Computed values

Compound  Symmetry  Case  Theory  Remark  Result  observed
KTi5O4Te2  P4/mmm  -  r2SCAN meta-GGA  -  area-weighted mean surface energy from the Wulff construction 0.52 J/m2; surface area fraction of the dominant form on the equilibrium crystal shape 54 %; particle flatness (Wulff model) 2.76; elongation of the Wulff shape 1; sphericity (Wulff construction) 0.77; energy of formation of a 5 nm nanocrystal -2.109 eV atom⁻¹  -
GaTlSiSe₄  I222  -  r²SCAN+rVV10  -  area-weighted mean surface energy from the Wulff construction 0.29 J/m2; surface area fraction of the dominant form on the equilibrium crystal shape 24 %; particle flatness (Wulff model) 1.05; elongation of the Wulff shape 2.98; sphericity (Wulff construction) 0.81; energy of formation of a 5 nm nanocrystal -0.542 eV atom⁻¹  -
Sn₈Ru₁₆Ta₆Ti₂Sr₄K  I4/mmm  -  r²SCAN+rVV10  -  area-weighted mean surface energy from the Wulff construction 0.63 J/m2; surface area fraction of the dominant form on the equilibrium crystal shape 77 %; particle flatness (Wulff model) 6.47; elongation of the Wulff shape 1; sphericity (Wulff construction) 0.54; energy of formation of a 5 nm nanocrystal -0.306 eV atom⁻¹  -
Li8Ti12B32Br  R-3m  -  r2SCAN meta-GGA  -  area-weighted mean surface energy from the Wulff construction 0.55 J/m2; surface area fraction of the dominant form on the equilibrium crystal shape 85 %; particle flatness (Wulff model) 12.77; elongation of the Wulff shape 1; sphericity (Wulff construction) 0.39  -
Ge₁₇Se₂  P3̄m1  -  r²SCAN+rVV10  -  area-weighted mean surface energy from the Wulff construction 0.47 J/m2; surface area fraction of the dominant form on the equilibrium crystal shape 71 %; particle flatness (Wulff model) 4.45; elongation of the Wulff shape 1; energy of formation of a 5 nm nanocrystal 0.102 eV atom⁻¹  -
Zr₄Ba₆O₁₃  P4/mmm  -  r2SCAN meta-GGA  -  area-weighted mean surface energy from the Wulff construction 0.64 J/m2; surface area fraction of the dominant form on the equilibrium crystal shape 58 %; particle flatness (Wulff model) 2.64; elongation of the Wulff shape 1; energy of formation of a 5 nm nanocrystal -3.245 eV atom⁻¹  -
CsLa4Ni9ZnGe10  Cc  -  r2SCAN meta-GGA  -  area-weighted mean surface energy from the Wulff construction 0.63 J/m2; surface area fraction of the dominant form on the equilibrium crystal shape 63 %; particle flatness (Wulff model) 3.48; elongation of the Wulff shape 1; sphericity (Wulff construction) 0.71; energy of formation of a 5 nm nanocrystal -0.455 eV atom⁻¹  -
RhKSb  P4/nmm  -  r²SCAN+rVV10  -  area-weighted mean surface energy from the Wulff construction 0.31 J/m2; surface area fraction of the dominant form on the equilibrium crystal shape 57 %; particle flatness (Wulff model) 3.08; elongation of the Wulff shape 1; sphericity (Wulff construction) 0.74; energy of formation of a 5 nm nanocrystal -0.376 eV atom⁻¹  -
Ti₁₂CsB₆O₆N₆  P6̄2m  -  r²SCAN+rVV10  -  area-weighted mean surface energy from the Wulff construction 0.91 J/m2; surface area fraction of the dominant form on the equilibrium crystal shape 67 %; particle flatness (Wulff model) 4.29; elongation of the Wulff shape 1; sphericity (Wulff construction) 0.66; energy of formation of a 5 nm nanocrystal -1.984 eV atom⁻¹  -
Ca₃N₂ (calcium nitride)  C2/m  -  r2SCAN meta-GGA  -  area-weighted mean surface energy from the Wulff construction 0.81 J/m2; surface area fraction of the dominant form on the equilibrium crystal shape 24 %; particle flatness (Wulff model) 1.17; elongation of the Wulff shape 1.24; sphericity (Wulff construction) 0.91; energy of formation of a 5 nm nanocrystal -0.771 eV atom⁻¹  -
Al₇Ir₄Ru₈Cs₂Ge₃Si₂  I4/mmm  -  r²SCAN+rVV10  -  area-weighted mean surface energy from the Wulff construction 0.31 J/m2; surface area fraction of the dominant form on the equilibrium crystal shape 89 %; particle flatness (Wulff model) 15.49; elongation of the Wulff shape 1; sphericity (Wulff construction) 0.35  -
Ca2C3  Pa-3  -  r2SCAN meta-GGA  -  area-weighted mean surface energy from the Wulff construction 0.80 J/m2; surface area fraction of the dominant form on the equilibrium crystal shape 96 %; particle flatness (Wulff model) 1; elongation of the Wulff shape 1; sphericity (Wulff construction) 0.87; energy of formation of a 5 nm nanocrystal -0.142 eV atom⁻¹  -
Zn₁₂Zr₄Sr₂Na  R3m  -  r²SCAN+rVV10  -  area-weighted mean surface energy from the Wulff construction 0.62 J/m2; surface area fraction of the dominant form on the equilibrium crystal shape 73 %; particle flatness (Wulff model) 4.77; elongation of the Wulff shape 1; sphericity (Wulff construction) 0.62; energy of formation of a 5 nm nanocrystal -0.143 eV atom⁻¹  -
tetragonal silver thiogallate  -  face: (0 0 1)  r²SCAN+rVV10  -  area-weighted mean surface energy from the Wulff construction 0.61 J/m2; surface area fraction of the dominant form on the equilibrium crystal shape 39 %; particle flatness (Wulff model) 1; elongation of the Wulff shape 1.15; sphericity (Wulff construction) 0.93; energy of formation of a 5 nm nanocrystal -0.517 eV atom⁻¹  -
Al₆TiLi  P4/mmm  face: (0 0 1)  r2SCAN meta-GGA  -  area-weighted mean surface energy from the Wulff construction 1.05 J/m2; particle flatness (Wulff model) 1.17; elongation of the Wulff shape 1; sphericity (Wulff construction) 0.91; energy of formation of a 5 nm nanocrystal -0.115 eV atom⁻¹; area fraction of {001} facets in the Wulff shape 13 %  -
Sr₂Ta₂O₇ (strontium pyrotantalate)  Cmc2₁  -  r²SCAN+rVV10  -  area-weighted mean surface energy from the Wulff construction 1.08 J/m2; surface area fraction of the dominant form on the equilibrium crystal shape 42 %; particle flatness (Wulff model) 1.85  -
Zn₂Cu₂YSr₂Na  P6̄m2  -  r²SCAN+rVV10  -  area-weighted mean surface energy from the Wulff construction 0.52 J/m2; surface area fraction of the dominant form on the equilibrium crystal shape 54 %; particle flatness (Wulff model) 2.78; elongation of the Wulff shape 1; sphericity (Wulff construction) 0.79; energy of formation of a 5 nm nanocrystal -0.030 eV atom⁻¹  -
Rh₁₄CsTe₂  P4/mmm  -  r²SCAN+rVV10  -  area-weighted mean surface energy from the Wulff construction 0.79 J/m2; surface area fraction of the dominant form on the equilibrium crystal shape 72 %; particle flatness (Wulff model) 4.78; elongation of the Wulff shape 1; sphericity (Wulff construction) 0.63; energy of formation of a 5 nm nanocrystal 0.037 eV atom⁻¹  -
TlRh₂As₂  I4/mmm  face: (0 0 1)  GGA-PBEsol  -  area-weighted mean surface energy from the Wulff construction 0.40 J/m2; surface area fraction of the dominant form on the equilibrium crystal shape 72 %; particle flatness (Wulff model) 5.4; elongation of the Wulff shape 1; sphericity (Wulff construction) 0.60; energy of formation of a 5 nm nanocrystal -0.240 eV atom⁻¹  -
Cu₄Ni₂₀Ta₄NaTe₄  P4/mmm  -  r2SCAN meta-GGA  -  area-weighted mean surface energy from the Wulff construction 0.42 J/m2; surface area fraction of the dominant form on the equilibrium crystal shape 83 %; particle flatness (Wulff model) 8.71; elongation of the Wulff shape 1; sphericity (Wulff construction) 0.48  -
In₂S₃ (indium(III) sulfide)  Pbcn  -  r²SCAN+rVV10  with most of the surface rearranged  area-weighted mean surface energy from the Wulff construction 0.62 J/m2; surface area fraction of the dominant form on the equilibrium crystal shape 35 %; particle flatness (Wulff model) 1.12; elongation of the Wulff shape 1.04; sphericity (Wulff construction) 0.95; energy of formation of a 5 nm nanocrystal -0.641 eV atom⁻¹  -
hcp aluminum  -  -  r2SCAN meta-GGA  -  area-weighted mean surface energy from the Wulff construction 0.89 J/m2; surface area fraction of the dominant form on the equilibrium crystal shape 37 %; particle flatness (Wulff model) 1; elongation of the Wulff shape 1.03; sphericity (Wulff construction) 0.93; energy of formation of a 5 nm nanocrystal 0.154 eV atom⁻¹  Al (fcc, Fm-3m): mean surface energy = 1.14 J/m²
Ga₂PdTa₃C  Fd3̄m  -  r2SCAN meta-GGA  -  area-weighted mean surface energy from the Wulff construction 2.42 J/m2; particle flatness (Wulff model) 1; elongation of the Wulff shape 1; sphericity (Wulff construction) 0.97; energy of formation of a 5 nm nanocrystal -0.341 eV atom⁻¹  -
WAc₆O₁₂  R3̄  -  r2SCAN meta-GGA  -  area-weighted mean surface energy from the Wulff construction 0.67 J/m2; surface area fraction of the dominant form on the equilibrium crystal shape 69 %; particle flatness (Wulff model) 1; elongation of the Wulff shape 1.07; sphericity (Wulff construction) 0.87; energy of formation of a 5 nm nanocrystal -3.329 eV atom⁻¹  -
TaHfLaO₆  Pna2₁  -  r²SCAN+rVV10  -  area-weighted mean surface energy from the Wulff construction 1.44 J/m2; particle flatness (Wulff model) 1.05  -
ZrThN₂  R3̄m  -  r2SCAN meta-GGA  -  area-weighted mean surface energy from the Wulff construction 1.43 J/m2; surface area fraction of the dominant form on the equilibrium crystal shape 90 %; particle flatness (Wulff model) 1; elongation of the Wulff shape 1.03; sphericity (Wulff construction) 0.83; energy of formation of a 5 nm nanocrystal -1.609 eV atom⁻¹  -
BaPtO₃ (barium platinate)  Pnma  -  r2SCAN meta-GGA  -  area-weighted mean surface energy from the Wulff construction 0.74 J/m2; surface area fraction of the dominant form on the equilibrium crystal shape 55 %; particle flatness (Wulff model) 1.11; elongation of the Wulff shape 3; sphericity (Wulff construction) 0.80; energy of formation of a 5 nm nanocrystal -1.631 eV atom⁻¹  -
CsSc6Te6Se3  P-31m  -  r²SCAN+rVV10  -  area-weighted mean surface energy from the Wulff construction 0.34 J/m2; surface area fraction of the dominant form on the equilibrium crystal shape 47 %; particle flatness (Wulff model) 2.27; elongation of the Wulff shape 1; sphericity (Wulff construction) 0.81; energy of formation of a 5 nm nanocrystal -1.479 eV atom⁻¹  -
NaB₃As  P3̄m1  -  r2SCAN meta-GGA  -  area-weighted mean surface energy from the Wulff construction 0.54 J/m2; surface area fraction of the dominant form on the equilibrium crystal shape 73 %; particle flatness (Wulff model) 5.89; elongation of the Wulff shape 1; sphericity (Wulff construction) 0.56; energy of formation of a 5 nm nanocrystal -0.082 eV atom⁻¹  -
Ti₂BaRb₂O₆  I4/mmm  -  r2SCAN meta-GGA  -  area-weighted mean surface energy from the Wulff construction 0.23 J/m2; surface area fraction of the dominant form on the equilibrium crystal shape 56 %; particle flatness (Wulff model) 2.46; elongation of the Wulff shape 1; sphericity (Wulff construction) 0.74; energy of formation of a 5 nm nanocrystal -2.841 eV atom⁻¹  -
CaGe2O5  Pbcn  -  r2SCAN meta-GGA  -  area-weighted mean surface energy from the Wulff construction 0.60 J/m2; surface area fraction of the dominant form on the equilibrium crystal shape 61 %; elongation of the Wulff shape 1.03; sphericity (Wulff construction) 0.73  -
Ta₃Bi₂RbCs₂O₁₂  P2₁/m  -  r²SCAN+rVV10  -  area-weighted mean surface energy from the Wulff construction 0.27 J/m2; surface area fraction of the dominant form on the equilibrium crystal shape 73 %; particle flatness (Wulff model) 4.79; energy of formation of a 5 nm nanocrystal -2.378 eV atom⁻¹  -